Calculated properties

zinc-blende GaAs (space group F-43m), Ga on As's site next to O on As's site, charge +1; r2SCAN meta-GGA (remark: such values missed their lab check, which had only other elements; the ground state's spin is unsure; one k-point can split like atoms by about 0.3 eV); initial-state Ga 2p binding-energy shift from the perfect crystal (one atom 1.1 Å from the defect's centre) 0.20 eV; initial-state Ga 2p binding-energy shift from the perfect crystal (one atom 1.9 Å from the defect's centre) -0.36 eV; initial-state Ga 2p binding-energy shift from the perfect crystal (one atom 2.7 Å from the defect's centre) 0.71 eV; initial-state Ga 2p binding-energy shift from the perfect crystal (one atom 3.4 Å from the defect's centre) 0.26 eV; initial-state Ga 2p binding-energy shift from the perfect crystal (one atom 3.5 Å from the defect's centre) -0.41 eV; initial-state Ga 2p binding-energy shift from the perfect crystal (one atom 3.6 Å from the defect's centre) 0.83 eV
monoclinic Ga₂O₃, In dopant on a Ga site complexed with a Si dopant on a Ga site, charge +1, on the Ga site with 6 O at 1.94 to 2.07 Å and the Ga site with 4 O at 1.84 to 1.87 Å; r2SCAN meta-GGA (remark: such values missed their lab check, which had only other elements); initial-state Ga 2p binding-energy shift from the perfect crystal (one atom 2.8 Å from the defect's centre, the lower in value of 2 sorts there) 0.46 eV; initial-state Ga 2p binding-energy shift from the perfect crystal (one atom 2.8 Å from the defect's centre, the higher in value of 2 sorts there) 0.57 eV; initial-state Ga 2p binding-energy shift from the perfect crystal (one atom 3.6 Å from the defect's centre) 0.52 eV; initial-state Ga 2p binding-energy shift from the perfect crystal (one atom 3.9 Å from the defect's centre) 0.48 eV; initial-state Ga 2p binding-energy shift from the perfect crystal (one atom 4.0 Å from the defect's centre) 0.53 eV; initial-state Ga 2p binding-energy shift from the perfect crystal (one atom 4.2 Å from the defect's centre) 0.20 eV
GaN, B dopant on a Ga site complexed with a S dopant on a N site, charge +1; r2SCAN meta-GGA (remark: such values missed their lab check, which had only other elements); initial-state Ga 2p binding-energy shift from the perfect crystal (mean over 3 atoms 2.9 Å from the defect's centre) 0.76 eV; initial-state Ga 2p binding-energy shift from the perfect crystal (one atom 3.0 Å from the defect's centre) 0.65 eV; initial-state Ga 2p binding-energy shift from the perfect crystal (mean over 3 atoms 3.2 Å from the defect's centre) 0.51 eV; initial-state Ga 2p binding-energy shift from the perfect crystal (mean over 2 atoms 3.6 Å from the defect's centre) 0.37 eV; initial-state Ga 2p binding-energy shift from the perfect crystal (mean over 2 atoms 3.8 Å from the defect's centre) 0.35 eV